Computed values

At the r2SCAN+D3(BJ) level, phenacite-type trigermanium tetranitride (starting from the P63 structure) (remark: doubtful: it includes the strain energy of another functional's geometry) shows an enthalpy of formation of -0.21 eV atom⁻¹. Experiment gives Ge3N4 (phase not stated) a formation enthalpy of -61.9 kJ/mol (298 K).

According to rSCAN, Zn2SeTe (space group P3m1) (remark: doubtful: it includes the strain energy of another functional's geometry) has an enthalpy of formation of -0.66 eV atom⁻¹.